{"formula": "Ta-doped Σ5 (210)[001] symmetric tilt grain boundary in fcc Cu", "case": "1.17 solutes per nm² of boundary", "xc": "PBEsol", "remark": "the same calculation in r2SCAN missed its lab check", "segregation energy at the most stable site, relative to the most stable site in bulk Cu (negative = bound) [eV]": -0.57}